DFT results

GaInO4Zn in R3m, rhenium at the indium position (Re_In), 1/4 substitution | DFT (r2SCAN) | cell parameter a: 3.322 Å | c lattice constant: 25.77 Å | ⟨d_NN⟩ (dopant site, 6-fold coordination): 2.071 Å | atomic volume change ΔΩ/Ω_0: 0.042 %
Cd2S5Zn3 in Cm | hybrid DFT (HSE06) | cell parameter a: 13.17 Å | unit-cell edge length b: 3.947 Å | c lattice constant: 9.716 Å | mass density: 4.388 g cm⁻³ | average nearest-neighbor distance: 2.386 Å | β (conventional cell): 119.4 deg
Al4TaTi3 in P4/mmm | DFT (r2SCAN) | cell parameter a: 2.812 Å | c lattice constant: 16.36 Å
Sr3NBi in Pm-3m, Ge substituting for N, 1 in 7 | DFT (r2SCAN) | cell parameter a: 5.316 Å | ⟨d_NN⟩ (dopant site, 6-fold coordination): 2.894 Å | atomic volume change ΔΩ/Ω_0: 5.416 %